First-principles data

ScAs(100) [Fm3̄m] deposited on HgF₂(110) [Fm3̄m], lattice match 2 by r2SCAN+rVV10 (remark: this method failed a lab check: work of separation) => work per unit area to separate the interface into two free surfaces 2.29 J m-2
W(111) [Im3̄m] deposited on WSe₂(0001) [P6₃/mmc] by r2SCAN+rVV10 (remark: this method failed a lab check: work of separation) => work per unit area to separate the interface into two free surfaces 1.11 J m-2
CoAl(110) [Pm3̄m] deposited on PtSe₂(0001) [P3̄m1] by r2SCAN+rVV10 => work per unit area to separate the interface into two free surfaces 1.27 J m-2, shortest film–substrate distance 2.28 Å, work function of the film minus that of the substrate 0.0733 eV
LaRh(010) [Cmcm] deposited on V₈N(100) [P4₂/mnm] by r2SCAN+rVV10 => work per unit area to separate the interface into two free surfaces 2.90 J m-2, shortest film–substrate distance 2.46 Å, work function of the film minus that of the substrate -1.93 eV
Al(100) [Fm3̄m] deposited on PbSe(100) [Fm3̄m] by r2SCAN+rVV10 (remark: this method failed a lab check: work of separation) => work per unit area to separate the interface into two free surfaces 0.690 J m-2
SnF₃(100) [Fm3̄m] deposited on GeO₂(100) [P4₂/mnm], lattice match 2 by r2SCAN+rVV10 => work per unit area to separate the interface into two free surfaces 0.581 J m-2, shortest film–substrate distance 1.98 Å, potential step due to the interface dipole -0.223 eV
SiO₂(011̄1) [P3₂21] deposited on C(110) [Fd3̄m] by r2SCAN+rVV10 => work per unit area to separate the interface into two free surfaces 1.58 J m-2, shortest film–substrate distance 1.41 Å
KMgH₃(110) [Pm3̄m] deposited on GaAs(110) [F4̄3m] by r2SCAN+rVV10 => work per unit area to separate the interface into two free surfaces 1.08 J m-2, shortest film–substrate distance 1.69 Å, potential step due to the interface dipole -1.36 eV